DFT results

At the hybrid DFT (HSE06) level, a (110) slab of tetragonal Al3ZnY4 [No. 123] (film thickness 12.4 Å) shows a work function Φ of 3.54 eV.
According to DFT-PBEsol, the (10-10) surface of Mn2Ga2Ge [P-3m1] (7.1 Å film) has a work function Φ of 4.42 eV.
At the DFT-PBEsol level, a (010) slab of monoclinic Fe2CoSe4 [No. 12] (film thickness 5.2 Å) shows a work function Φ of 4.97 eV.
At the DFT-PBEsol level, the (100) surface of ZrCoGe [P4/nmm] (9.5 Å film) shows a work function Φ of 3.88 eV.
According to hybrid DFT (HSE06), a (100) film of CrTa4 (t_film ≈ 7 Å, surface ∥ parent {210}_cubic, outermost Ta → V) (remark: doubtful) has a work function Φ of 3.74 eV.
According to DFT (LDA), the (10-10) surface of Po [R-3m] (12.4 Å film) has a work function Φ of 4.43 eV.
At the DFT (LDA) level, a (10-10) slab of trigonal Hf3C2N [No. 164] (film thickness 11.2 Å) shows a work function Φ of 4.55 eV.
At the DFT-PBEsol level, a (100) slab of monoclinic Sc5GeTe5 [No. 12] (film thickness 12.1 Å) shows a work function Φ of 4.08 eV.
At the DFT-PBEsol level, a (110) film of MnW2Ti (~9 Å thick, outermost Ti replaced by Hf) shows a work function Φ of 4.60 eV.
According to DFT (r2SCAN), a (100) slab of tetragonal Ni6Fe [No. 139] (film thickness 3.7 Å) has a work function Φ of 4.16 eV.
At the DFT (r2SCAN) level, the (100) surface of ZrTa2WC4 [I-4m2] (8.9 Å film) shows a work function Φ of 3.42 eV.
At the HSE03 level, a (101) slab of tetragonal Hf2Ge [No. 140] (film thickness 10.2 Å) shows a work function Φ of 3.51 eV.
According to hybrid DFT (HSE06), the (001) surface of YIr4Ga6 [I-42m] (4.6 Å film) has a work function Φ of 4.85 eV.
According to BEEF-vdW, a (11-20) film of RuCu (about 8 Å thick) has a work function Φ of 4.68 eV.
At the DFT (r2SCAN) level, the (100) surface of ZrPd7As2 [I4/mmm] (4.0 Å film) shows a work function Φ of 4.60 eV.
At the DFT-PBEsol level, a (010) slab of orthorhombic Pd3HfSc2Ge3 [No. 38] (film thickness 11.6 Å) shows a work function Φ of 3.60 eV.
At the DFT (LDA) level, the (100) surface of Ag4Cu3 [I4mm] (4.2 Å film) (remark: doubtful) shows a work function Φ of 4.34 eV.
At the BLYP level, a (001) slab of tetragonal Cu4CaP2 [No. 136] (film thickness 7.5 Å) (remark: doubtful) shows a work function Φ of 3.90 eV.
At the r2SCAN+D3(BJ)-ATM level, a (110) slab of tetragonal AgRh2Sc3 [No. 123] (film thickness 4.5 Å) shows a work function Φ of 3.56 eV.
According to r2SCAN+rVV10, a (110) slab of tetragonal Al2Cu2Co [No. 107] (film thickness 8.4 Å) has a work function Φ of 4.73 eV.
At the r2SCAN+SOC level, a (100) slab of tetragonal Nb2ZrN [No. 129] (film thickness 6.6 Å) shows a work function Φ of 3.46 eV.
At the hybrid DFT (HSE06) level, a (110) slab of cubic AlIrTaLi [No. 216] (film thickness 15.1 Å) shows a work function Φ of 3.82 eV.
At the DFT (LDA) level, the (110) surface of IrRhNi2Al4 [P4/mmm] (10.4 Å film) shows a work function Φ of 4.89 eV.
According to HISS, a (100) slab of tetragonal Zn3Ni4Ge [No. 139] (film thickness 7.7 Å) has a work function Φ of 4.54 eV.